First-principles data

When Cl substituting for Ni at the Σ5 (310)[001] symmetric tilt grain boundary in NiAl with the CsCl structure (A = 0.78 nm² per solute) is calculated with PBEsol (remark: not checked against measurements; the solute relaxes over 1 Å off that site), the energy of the solute at its most stable segregation site minus that on a substitutional site in bulk NiAl is -1.73 eV.